| formula | space group | case | functional | result |
|---|---|---|---|---|
| wurtzite AlN | - | nearest-neighbor Hf_{Al}–C_{N} pair, charge +1, spin 1/2, about C3v symmetry, nucleus: Al with 4 N at 1.89 Å, 4.26 Å from the atom with the most spin, mean of 6 alike | HSE | ²⁷Al quadrupolar coupling constant 1.11 MHz; quadrupole asymmetry parameter 0.73; Voronoi spin population of the atom 0.002 electrons; spin-up minus spin-down p occupation in the atom's PAW sphere 0.001 electrons; d-orbital spin population in the atom's PAW sphere 0.001 electrons |
| α-Al2O3 | R-3c | nearest-neighbor N_{O}–Mg_{Al} pair, charge +1, spin 1/2, about C1 symmetry, nucleus: Al with 6 O at 1.83 to 1.98 Å, 2.84 Å from the atom with the most spin | DD-PBE0 on HSE06 geometries | ²⁷Al quadrupolar coupling constant 4.98 MHz; Voronoi spin population of the atom 0.008 electrons |